r²SCAN gives the (111) face of delta-chromium (t_film = 5.5 Å) (remark: doubtful) a nearest-neighbor distance averaged over all atoms of 2.234 angstrom and a minimum nearest-neighbour distance of 2.218 angstrom.

r²SCAN predicts that the (101) face of PdRh2La2 [P4/mbm] (t_film = 3.4 Å) has a nearest-neighbor distance averaged over all atoms of 2.407 angstrom, a slab thickness d between the centres of the outermost atoms of 2.923 angstrom and a minimum nearest-neighbour distance of 2.301 angstrom.